First-principles data

wurtzite AlN (space group P6$_{3}$mc), vacancy-Si pair (V$_{Al}$–Si$_{Al}$), charge 0, spin 1, about C1 symmetry, nucleus: N with 3 Al at 1.86 to 1.89 Å, 3.51 Å from the atom with the most spin; HSE; isotropic ¹⁴N hfcc 14.9 MHz; nitrogen-14 anisotropic hyperfine parameter (A∥ − a)/2 18.2 MHz; ¹⁴N nuclear quadrupole coupling constant 5.33 MHz; asymmetry parameter η 0.02; spin density integrated over the atom's Voronoi cell 0.804 electrons; s-orbital spin population in the atom's PAW sphere 0.021 electrons
NbHCl$_{4}$ + H$_{2}$ → NbH$_{2}$Cl$_{3}$ + HCl (gas-phase protonolysis); r2SCAN-D4//ωB97X-D3(BJ) (remark: the same calculation in ωB97M-V missed its lab check on activation energies; the saddle lies below the separated products); enthalpy of the singlet transition state relative to the separated reactants at 298 K 122.8 kJ mol⁻¹
gas-phase dissociation PhCF3 → C7H5F2 (SMILES F[C](F)c1ccccc1) + F, parent molecule: trifluoromethylbenzene; CCSD(T)//ωB97X-D3(BJ) (remark: not checked against measurements); bond dissociation energy D_0 5.13 eV
MoO2Cl2 adsorbed on hydroxylated monoclinic ZrO2(001), with 7.5 bridging OH per nm², coverage 0.93 per nm², intact; ωB97M-V//r2SCAN+rVV10 (remark: not checked against measurements; partly dissociated, with a bond stretched by over 18%; distant slab atoms move, so it may depend on the cell's size); energy of adsorption, negative when adsorption is favorable -2.16 eV
the gas-phase oxidative addition Rh(EtCp)(CO) + CH3OH → RhH(CH3O)(EtCp)(CO); ωB97X-D3(BJ); O···H separation in the product after cleavage of this bond 2.48 angstrom; Mayer bond index for the cleaved O-H bond in the product 0.00; r_Rh–O (new bond, product geometry) 2.00 angstrom; product Mayer bond order for the newly created Rh–O bond 0.69; r_Rh–H (new bond, product geometry) 1.54 angstrom; product Mayer bond order for the newly created Rh–H bond 0.86
amorphous indium gallium oxide (In:Ga = 2:1 in atomic ratio) with interstitial chlorine, at a site where it relaxes in charge state -1 to a chloride ion with one Cl–Ga bond of 2.28 Å and two Cl–In bonds of 2.78 and 2.86 Å, Fermi level at the CBM, relative to ½Cl$_{2}$; DD-PBE0 (remark: a learned potential made the glass; not checked against measurements; one site in one model); defect formation energy E^f[X^q] for q = -1 -0.57 eV
metal-insulator-metal stack of monoclinic (010) ZrO$_{2}$ with (001) TiN electrodes and an additional oxygen dose of 5.5 × 10¹⁴ atoms/cm², O atom (bonded to 1 Ti at 1.95 Å and 2 Zr at 1.99 to 2.49 Å; 2.8 Å from the defect's centre; 2.0 Å into the monoclinic ZrO2(010) from the electrode's outer plane) at F on N's site (in the electrode's outer plane) in a stack; LAK ΔSCF on r2SCAN geometries (remark: atoms' shifts narrowly missed their lab check; one small model of the interface; the oxide's binding energies are probably too high); Fermi-level-referenced O 1s binding energy (calibrated with one measured line) 529.64 eV
cubic GaAs, interstitial Ru, spin-polarized, total moment 1 μB at charge state +1 and 2 μB at charge state 0; DD-r2SCAN (remark: such values missed their lab check); vertical PL energy, conduction band electron captured by the defect at q = +1 0.67 eV; vertical excitation energy from the defect level to the CBM, initial charge state 0 1.01 eV; vertical emission energy for radiative hole capture at charge state 0 0.34 eV; vertical valence-band-to-defect transition energy, initial charge +1 0.68 eV
AlAs (space group F-43m), As on Al's site at the As core of the perfect 60° dislocation, Burgers vector 1/2⟨110⟩, line along ⟨110⟩, glide plane (111), core structure: glide set, with a 5/7 ring and a single period, one defect per 16.1 Å of line; r²SCAN; d$_{NN}$(As) at the dislocation core, q = +2 2.45 angstrom; Löwdin atomic charge of As at the dislocation core (defect charge state +2) 0.19 e; distance from the dislocation core center to the most stable site, q = +2 1.8 angstrom; excess Voronoi volume of its most stable site in the clean dislocation core, for charge state +2 -3.4 %
amorphous Ga2O3, O atom (neighbours Ga at 1.83 Å (which has 4 O), Ga at 1.85 Å (4 O), Ga at 1.85 Å (4 O)), defect-free, quenched sample 8; r²SCAN (remark: not checked against measurements; a learned potential made the glass); O 1s BE shift (initial state only) vs. mean O BE of the defect-free film 0.47 eV
missing O atom near the interface of amorphous ZrO$_{2}$ with amorphous Al$_{2}$O$_{3}$, 0.1 Å into the amorphous Al2O3 from interface 1, total charge +2, reaction: H in the O vacancy + H on a nearby anion → the vacancy + H2; r2SCAN + harmonic transition-state theory (remark: one path at one site in one model; may include a change elsewhere in the stack; only H's modes are counted, with one too many at the saddle; no tunnelling; not checked against measurements); KIE (k$_{H}$/k$_{D}$) of the forward reaction at 125 °C 1.4; KIE (k$_{H}$/k$_{D}$) of the forward reaction at 400 °C 1.2; H/D KIE for the reverse step at 125 °C 1.2
short-circuited metal-ferroelectric-metal capacitor with (001)-oriented Pca21 Hf$_{0.5}$Zr$_{0.5}$O$_{2}$ and RuAl(110) electrodes, 8 cation planes thick, ordered alloy, CsCl-type RuAl strained to fit the film, abrupt single-domain model, polarization counted from cubic fluorite, with 1 O added for each outermost cation at its top interface, polarized toward the top interface; PBEsol on r2SCAN+rVV10 geometries (remark: not checked against measurements); top-interface CBO shift from the stoichiometric-interface value -0.11 eV
4H-SiC (space group P6$_{3}$mc), P-Mg pair (P$_{C}$–Mg$_{Si}$), 4H polytype, charge 0, spin 1/2, on the quasi-cubic site of C and the quasi-cubic site of Si, about Cs symmetry, nucleus: C with 3 Si at 1.85 to 1.88 Å and 1 Mg at 2.13 Å, with the most spin; HSE; principal ¹³C hyperfine coupling constant of smallest magnitude -1.43 MHz; A(¹³C) principal value (second largest in magnitude) -1.71 MHz; largest-magnitude principal component of the carbon-13 HFC tensor 155 MHz; core contribution to A$_{iso}$(¹³C) -60.7 MHz
aqueous conversion of [Co(C6H5N3)2(H2O)4]²⁺ (octahedral, quartet, ligand bound by 2 ring N, protonated at ring N ×2) to [Co(C6H5N3)2(H2O)3]²⁺ (trigonal bipyramidal, quartet, ligand bound by 2 ring N, protonated at ring N ×2), balanced by liquid water; ligand, in any protonation state: benzotriazole; ωB97M-V/SMD//B3LYP-D4 with no outer waters (remark: not checked against measurements); standard free energy change ΔG° at 25 °C 25.5 kJ mol⁻¹
cubic BAs, Pb-on-B substitution; DD-RSH-CAM (remark: this charge state isn't settled); nearest-neighbour Pb–As distance, charge state 0 2.46 angstrom; lead displacement from the lattice site in the 0 charge state 0.09 angstrom
Pd at the Rh(111)/α-quartz SiO$_{2}$(0001) coincidence interface with O-terminated SiO$_{2}$, most open Rh site substituted (one solute per 0.81 nm²), 13:4 commensurate cells, misorientation 13.9°, SiO$_{2}$ strains -1.5% and -1.5%; r²SCAN (remark: not checked against measurements; an idealized interface, with no sites tried inside the SiO2); segregation energy relative to a substitutional site in bulk Rh (negative = favorable segregation) -0.53 eV
bare (111)-oriented rhodium surface, ordered monolayer of the carboxylic acid C9H18O2 (R-COOH → RCOO* + ½ H2, R = octyl), 5.36 × 10¹⁴ molecules/cm², 1 per cell; optB88-vdW on rev-vdW-DF2 geometries (remark: not checked against measurements; noisy by about 0.05 eV); surface work function prior to functionalisation 5.46 eV
monoclinic HfO2 (space group P21/c), Mg on Hf's site next to Nb on Hf's site, charge 0, spin 1/2, about C1 symmetry, nucleus: O with 3 Hf at 2.03 to 2.16 Å, 2.88 Å from the atom with the most spin; DD-PBE0 on HSE06 geometries (remark: this charge is never the stable one); a$_{iso}$(¹⁷O) -4.42 MHz; electron–nuclear dipolar coupling constant T for ¹⁷O (A∥ = A$_{iso}$ + 2T) -5.24 MHz; ¹⁷O C$_{Q}$ -0.95 MHz; spin density integrated over the atom's Voronoi cell 0.029 electrons
HF* dissociation to F* and H* on the Ir(100) surface; RPBE//rev-vdW-DF2 (remark: not checked against measurements); energy change of the surface reaction, each species adsorbed on its own -0.15 eV
dried amorphous SiO2, with strained, exposed Si and 1.4 free OH per nm², C atom (bonded to H and 2 C; one of 5 alike) of intact adsorbed SiPh(OMe)3, coverage 0.69 per nm²; PBEsol ΔSCF on r2SCAN+rVV10 geometries (remark: its lab check passed, but had no case like this; one small patch, and a learned potential made the glass; the surface is metastable, as it has a lower form; at best metastable, as a reacted form is lower); C 1s core ionization energy (relative to the vacuum level of the surface with no adsorbate, calibrated using one experimental peak) 290.90 eV
bare W(110) facet, reaction NH3 → NH2* + H* (dissociative adsorption), surface cell area 1.13 nm²; r2SCAN+rVV10; Bader charge of the reacting W atom at the transition state 0.06 e; Bader charge of the reacting N atom at the transition state -1.20 e; Bader charge of the reacting H atom at the transition state 0.09 e
*Al(CH$_{3}$)$_{2}$Cl decomposition to *Al(CH$_{3}$)Cl + *CH$_{3}$ over the Al-terminated (100) facet of RuAl already covered by 13.0 F adatoms per nm², 1.07 nm² surface supercell; harmonic transition-state theory on r2SCAN+rVV10//rev-vdW-DF2 (remark: the same calculation in rev-vdW-DF2 missed its lab check on clean surfaces' barriers; the surface itself rearranges; the layer rearranges into a higher form than its reference, and a lower one may exist; an adsorbed state may be short-lived; the barrier may be too high, as the path starts above the reactants' lowest state; may be too fast, as any rise to the separated fragments isn't counted); log10(k$_{1}$/s⁻¹), forward step, T = 200 °C 2.1; log10(k$_{1}$/s⁻¹), forward step, T = 300 °C 3.8; log10(k$_{1}$/s⁻¹), forward step, T = 400 °C 5.0
Al2 Pt1 (space group Fm-3m), free-standing (100) slab, 0.79 nm thick,, 5 atomic layers thick, Al-terminated top and bottom, current in the [011] direction at 300 K; PBEsol + non-self-consistent spin-orbit coupling on rescaled r2SCAN geometries (remark: not checked against measurements); width-normalized ballistic conductance 6.71 G₀/nm; ballistic conductance normalised to cross-sectional area 0.662 ×10¹⁵ S/m²; ballistic conductance per unit area normalised by its bulk value 0.772; conductivity relative to bulk at the same constant relaxation time 0.645
amorphous In-Zn oxide (In:Zn = 2:1), In atom (with a share of the trapped electrons; neighbours O at 2.10, 2.15 and 2.17 Å; nearest metal In at 2.78 Å; 1.88 Å from the defect) at an O vacancy holding one H (charge -1; as H on metal; the missing O was bonded to 3 In; nearest metals In at 1.7 Å, In at 1.9 Å, In at 2.2 Å, In at 3.3 Å and In at 3.7 Å); LAK on r2SCAN geometries (remark: such values missed their lab check, which had only other elements; a learned potential made the glass; it may ionize in a larger cell; metals trap two of the electrons, and in HSE06 such forms are almost never as stable as charge +1); ¹¹⁵In quadrupolar coupling constant C_Q -306 MHz; electric field gradient asymmetry parameter 0.38
an O vacancy with added F near the interface of Al2O3 on In-terminated InP(001), 0.1 Å into the amorphous Al2O3 from interface 1, the upper cation-terminated (001) face of InP against Al2O3; r²SCAN (remark: one site in one model; one charge is only metastable; includes a wider rearrangement of the stack; the same calculation in HSE06 missed its lab check); trap energy E$_{T}$ − E$_{V}$ for the +1/0 transition, with respect to the InP valence band 1.44 eV; trap energy E$_{T}$ − E$_{V}$ for the 0/-1 transition, with respect to the InP valence band 1.49 eV
Al(CH$_{3}$)(OH)$_{2}$ + H$_{2}$O → Al(OH)$_{3}$ + CH$_{4}$ (gas-phase protonolysis); ωB97M-V//ωB97X-D3(BJ); H(products) − H(reactants) at 298 K -129.6 kJ mol⁻¹; Δ$_{r}$G(100 °C, 1 bar) -118.4 kJ mol⁻¹; Δ$_{r}$G(200 °C, 1 bar) -115.7 kJ mol⁻¹; Δ$_{r}$G(300 °C, 1 bar) -112.9 kJ mol⁻¹; Δ$_{r}$G(400 °C, 1 bar) -110.1 kJ mol⁻¹
Al1 Ni3 (space group Pm-3m), L1_2 structure, uniaxial tension along [111], all other stress components relaxed; r²SCAN (remark: not checked against measurements; in PBEsol an instability sets in before the peak); critical engineering strain ε$_{c}$ at peak tensile stress 22.5 %
alpha-Al$_{2}$O$_{3}$ (space group R-3c), vacancy-Ga pair (V$_{O}$–Ga$_{Al}$), spin-polarized, total moment 1 μB at charge state -1 and 0 μB at charge state -2; DD-r2SCAN (remark: such values missed their lab check); Franck–Condon shift d$_{FC}$ in charge state -1, from the geometry of charge state -2 1.59 eV; electron–phonon coupling strength (Huang–Rhys factor) in charge state -1, from the geometry of charge state -2 45; effective phonon frequency ħΩ for charge state -1 in the -1/-2 configuration coordinate diagram 29 meV; Franck–Condon shift d$_{FC}$ in charge state -2, from the geometry of charge state -1 1.59 eV; electron–phonon coupling strength (Huang–Rhys factor) in charge state -2, from the geometry of charge state -1 45; effective phonon frequency ħΩ for charge state -2 in the -1/-2 configuration coordinate diagram 29 meV
Al1 Mo3 (space group Pm-3n), isolated [100] wire in vacuum, 0.56 nm in diameter,, wire stoichiometry Al$_{2}$Mo$_{6}$, 8 atoms in the 1D unit cell, temperature 300 K, axial current flow; RPBE on rescaled r2SCAN geometries (remark: not checked against measurements); ballistic conductance 4.17 G₀; ballistic conductance normalised to cross-sectional area 1.30 ×10¹⁵ S/m²; ballistic conductance per unit area normalised by its bulk value 2.30; conductivity relative to bulk at the same constant relaxation time 3.21
α-PdCl2(110), reaction Pd* + Cl* + CH3OH(g) → Pd(OCH3)* + HCl(g) at a top Pd atom (originally bonded to 4 Cl), 1.55 nm² cell; RPBE//r2SCAN+rVV10 (remark: not checked against measurements); reaction energy of ligand uptake 0.75 eV
gallium zinc oxide (amorphous, 5 Ga per 1 Zn), no defects; r2SCAN ΔSCF (remark: such values missed their lab check; a learned potential made the glass); change in mean BE(O 1s) − BE(Ga 2p), quenched minus crystalline β-Ga$_{2}$O$_{3}$, mean of 8 quenched samples -0.08 eV; relative chemical shift of the mean O 1s binding energy with respect to Ga 2p, vs. crystalline β-Ga$_{2}$O$_{3}$, lowest of 8 quenched samples -0.13 eV; change in the mean O 1s − Ga 2p binding-energy difference relative to crystalline β-Ga$_{2}$O$_{3}$, highest of 8 quenched samples 0.01 eV; spread (1 SD) of the change in the mean O 1s − Ga 2p core-level binding energy separation among 8 quenched structures 0.04 eV; sample-averaged shift (8 quenched samples) in the mean O 1s minus Zn 2p binding-energy difference, referenced to crystalline ZnO -0.02 eV; ΔΔE_B(O 1s − Zn 2p), atom-averaged, relative to crystalline ZnO, lowest of 8 quenched samples -0.20 eV
AuAl2 (space group Fm-3m), Si migration by the vacancy mechanism, on Al's site, paired with a vacancy of Al; RPBE on r2SCAN geometries (remark: the same calculation in r2SCAN missed its lab check); extrinsic diffusion activation energy (fixed vacancy concentration) 0.82 eV